compound & symmetry & case & method & remark & formation energy [eV] \\
\hline
Pb5Se3Te2 & Immm & neutral Pb-on-Se antisite (site 1 of 2), 30-atom cell, from the pure elements & GGA-PBEsol & - & 2.53 \\
Zn2Cd4S5Te & Cm & neutral antisite Te on the Cd sublattice (Te_Cd) (site 3 of 4), 24 atoms per supercell, pure elements as reference & r2SCAN+D3(BJ)-ATM & doubtful: it includes the strain energy of another functional's geometry & 3.28 \\
hafnium palladium bismuth antimonide (Hf3Pd4Bi2Sb2) & Fmm2 & neutral Hf self-interstitial (Hf_i), 33 atoms per supercell, pure elements as reference & AM05 & doubtful: it includes the strain energy of another functional's geometry & 0.52 \\
zirconium(I) chloride & - & neutral Cl vacancy (V_Cl) in a sheet, supercell of 36 atoms, under zirconium-rich conditions & GGA-PBEsol & - & 0.95 \\
Ca2Ir4ZnP3 & P-4m2 & neutral P vacancy (5-fold site), 30-atom cell, from the pure elements & PET-OMat-S (machine-learned potential) & - & 2.66 \\
copper zinc tin sulphide & P-42c & neutral Sn vacancy (V_Sn), 32 atoms per supercell, pure elements as reference & SevenNet-l3i5 (machine-learned potential) & - & 3.30 \\
YGa2Sb & P4/mmm & neutral Y vacancy, 32-atom cell, from the pure elements & LDA & doubtful: it includes the strain energy of another functional's geometry & 2.94 \\
HfNi2As2 & P-3m1 & neutral Hf-on-Ni antisite, 30-atom cell, from the pure elements & PET-OMat-S (machine-learned potential) & - & 0.29 \\
BeHg3S4 & Cm & neutral H interstitial, 32-atom cell, from the pure elements & PET-OMat-S+D3(BJ) (machine-learned potential) & - & 0.27 \\
barium titanium fluoride (BaTiF5) & C2/c & neutral H interstitial (H_i), 42 atoms per supercell, pure elements as reference & SevenNet-0 (machine-learned potential) & - & 0.08 \\
InAlAsSb & P3m1 & neutral In-on-As antisite, 36-atom cell, from the pure elements & GGA-PBEsol & doubtful & 2.15 \\
TaW2Mo3C3 & Cm & neutral C vacancy (next to 2 Mo, 2 Ta and 2 W), 27-atom cell, from the pure elements & PET-OMat-S (machine-learned potential) & - & 1.25 \\
potassium metatantalate & Cmmm & neutral K vacancy (V_K), 30 atoms per supercell, pure elements as reference & r2SCAN+D3(BJ) & - & 4.77 \\
ordered Hf0.6Ti0.4S0.4Se1.6 & P3m1 & neutral Hf vacancy (V_Hf) (site 3 of 3), 45 atoms per supercell, pure elements as reference & rev-vdW-DF2 & doubtful: it includes the strain energy of another functional's geometry & 7.11 \\
ordered Sn0.0625Ge0.0625Si0.875 & R3m & neutral Si vacancy (V_Si) (site 14 of 14), 48 atoms per supercell, pure elements as reference & r²SCAN & - & 1.74 \\
cobalt aluminum silicide (Co3Al3Si) & R-3m & neutral Si self-interstitial (Si_i), 28 atoms per supercell, pure elements as reference & rMS-RPBEl & doubtful: it includes the strain energy of another functional's geometry & -0.35 \\
Zn3Sn2O7 & Cmc21 & neutral H interstitial, 48-atom cell, from the pure elements & MACE-MPA-0 (machine-learned potential) & - & -0.31 \\
strontium indium tin oxide (SrIn2SnO6) & R3 & neutral antisite In on the Sn sublattice (In_Sn), 40 atoms per supercell, pure elements as reference & r²SCAN & - & 2.30 \\
Zr7CN6 & C2/m & neutral Zr vacancy (site 3 of 4), 42-atom cell, from the pure elements & r²SCAN & - & 2.87 \\
indium aluminum phosphide (In2AlP3) & P21 & neutral P vacancy (V_P) (next to 3 Al and 1 In), 24 atoms per supercell, pure elements as reference & BEEF-vdW & doubtful: it includes the strain energy of another functional's geometry & 3.33 \\
Zn3S2Se & I-4m2 & neutral O interstitial (O_i), 30 atoms per supercell, pure elements as reference & r²SCAN & - & 0.22 \\
Sc4Ag2ZnAl & R-3m & neutral Ag-on-Sc antisite (14-fold site), 32-atom cell, from the pure elements & r2SCAN+SOC & doubtful: it includes the strain energy of another functional's geometry & 0.83 \\
Zr3S4Se2 & P-3m1 & neutral S vacancy (V_S) (site 1 of 2), 36 atoms per supercell, pure elements as reference & rVV10 & - & 3.97 \\
Fe2Pt & Fd-3m & neutral Fe-on-Pt antisite, 24-atom cell, Pt-rich & optB88-vdW & doubtful: it includes the strain energy of another functional's geometry & 0.98 \\
ordered Ta0.8Nb0.2 & I4/m & neutral Nb vacancy (V_Nb), supercell of 25 atoms, under niobium-rich conditions & GGA-PBEsol & - & 3.19 \\
ordered Ga0.6Al0.4P0.2As0.8 & P1 & neutral Al vacancy (V_Al) (next to 4 As), 30 atoms per supercell, pure elements as reference & r²SCAN & - & 4.33 \\
CdZn2STe2 & I-4m2 & neutral Te vacancy, 30-atom cell, from the pure elements & r²SCAN & - & 2.23 \\
hafnium titanium antimonide (HfTiSb) & P4/nmm & neutral Ti vacancy (V_Ti), 24 atoms per supercell, pure elements as reference & HSE & doubtful: it includes the strain energy of another functional's geometry & 1.49 \\
ordered Hf0.5Ti0.5Se1.5Te0.5 & Pm & neutral Hf vacancy (V_Hf), 24 atoms per supercell, pure elements as reference & r²SCAN & doubtful: it includes the strain energy of another functional's geometry & 6.04 \\
MnCu2Ga & P4/mmm & neutral Mn-on-Cu antisite, 32-atom cell, from the pure elements & MACE-MPA-0 (machine-learned potential) & - & 0.18 \\
RbH4VO2F4 & C2/c & neutral H vacancy (Vac_H) (site 1 of 2), 24 atoms per supercell, pure elements as reference & HSE & doubtful: it includes the strain energy of another functional's geometry & 1.57 \\
MoRu4Al3 & P4/mmm & neutral Ru vacancy, 32-atom cell, from the pure elements & r²SCAN & - & 2.37 \\